First-principles data

Task: estimate the r2SCAN with a full core hole result for an O atom (neighbours Zn at 2.18 Å (which has 4 O), In at 2.21 Å (6 O), In at 2.23 Å (5 O), In at 2.28 Å (6 O)) in amorphous In-Zn-O with In:Zn = 2:1 (quenched sample no. 5, free of defects, convolved with a 1 eV broadening function, energies calibrated on the observed peak of ZnO) (remark: not checked against measurements; a learned potential made the glass).
Answer: maximum cross-section σ_max of the 1st of 3 O K-edge absorption peaks 1.04 Mb, O K-edge XAS intensity at the top of peak 2 of 3 (as a cross section) 0.64 Mb and O K-edge XAS peak height (absolute cross section, 3rd of 3 peaks) 0.41 Mb